In₂AlP₂As (I-4m2, tetragonal)
functional: r2SCAN
volume per atom: 24.6 A^3/atom

SrAu2As2 (I4/mmm)
functional: HSE06
remark: doubtful: it includes the strain energy of another functional's geometry
enthalpy of formation: -0.49 eV/atom

Al₄InNPAs₃ (Cm, monoclinic)
functional: r2SCAN
remark: without LO-TO splitting
highest phonon wavenumber at q = 0 (without LO–TO splitting): 698 1/cm

TiPtO₄ (I4₁md, tetragonal)
functional: PBEsol
volume per atom: 10.6 A^3/atom

PtSe₂Cl₆ (P-1, triclinic)
functional: HSE06+D3(BJ)
enthalpy of formation: -0.46 eV/atom

In₃Ga₂P₂Sb₃ (C2, monoclinic)
functional: r2SCAN
volume per atom: 28.6 A^3/atom

HgMg₃S₂Te₂ (Cm, monoclinic)
functional: HSE06
computed E_gap: 1.04 eV

KRhO₂ (P-3m1, trigonal)
functional: MACE-MPA-0 (machine-learned potential)
lowest q = 0 optical phonon frequency ν_opt (minus sign if imaginary): 77.46 1/cm

theta-Al₂O₃ (C2/m, monoclinic), P = 3 GPa
functional: DD-r2SCANH
computed E_gap: 8.60 eV
experiment: Al2O3 (θ, C2/m) at ambient pressure: band gap = 7.4 eV

ScSnTe (P4/nmm), -0.5% biaxial strain in the (001) plane
functional: TM
volume per atom: 24.2 A^3/atom

Ba2ZnGa (P4/mmm)
functional: PET-OMat-S (machine-learned potential)
lowest q = 0 optical phonon frequency ν_opt (minus sign if imaginary): 22.35 1/cm

HfSi₂C₃ (Pmm2, orthorhombic)
functional: PET-OMAD-S (machine-learned potential)
volume per atom: 12.0 A^3/atom

LiBC₄As₄ (P-43m, cubic)
functional: B3LYP
K_0: 10 GPa

Ba3RaPd2O6 (C2)
functional: r2SCAN
volume per atom: 17.9 A^3/atom

Al₄N₃P (P-43m, cubic), P = 16 GPa
functional: PBEsol
computed E_gap: 0.00 eV

Li2TiF6 (P-31m)
functional: PBEsol
c33: 128.7 GPa
c44: 42.78 GPa
ν_H: 0.237
longitudinal wave speed c_L in a polycrystal: 5.975 km s⁻¹
transverse elastic wave velocity in the polycrystal: 3.510 km s⁻¹
Debye temperature from elastic constants: 534.4 K

BeCuAuSiSe₄ (I-4, tetragonal)
functional: r2SCANh
volume per atom: 20.9 A^3/atom

NbInSn (Cmcm, orthorhombic)
functional: LDA
remark: doubtful: it includes the strain energy of another functional's geometry
enthalpy of formation: -0.04 eV/atom

BaSr₅Si₂O₁₀ (Fmm2, orthorhombic)
functional: optB88-vdW
remark: doubtful: it includes the strain energy of another functional's geometry
mixing enthalpy with respect to I4/mcm Ba₃SiO₅ and I4/mcm Sr₃SiO₅: 21.43 meV per atom

K₃AgBr₃I (Cm, monoclinic)
functional: r2SCAN
enthalpy of formation: -1.60 eV/atom

Cs3RhF6 (R-3)
functional: LDA
enthalpy of formation: -2.56 eV/atom

GeSi₅C₆ (Pmm2, orthorhombic), in the unit cell of SnSi₅C₆
functional: r2SCAN
mean nearest-neighbour (NN) spacing: 1.923 Å
average Ge-site bond length (4 nearest neighbors): 1.996 Å

ordered GaAs₀.₅Sb₀.₅ (P4/nmm, tetragonal), in the unit cell of In₂AsSb
functional: PBEsol
electronic density of states near the Fermi level (within about 0.2 eV): 0.397 states/eV per atom

MgGeO₃ ilmenite, -1% uniaxial strain parallel to [0001]
functional: CHGNet 0.3.0+D3(BJ) (machine-learned potential)
ΔE vs. the undeformed cell: 0.530 meV per atom
axial stress under uniaxial loading (tensile positive): -1.661 GPa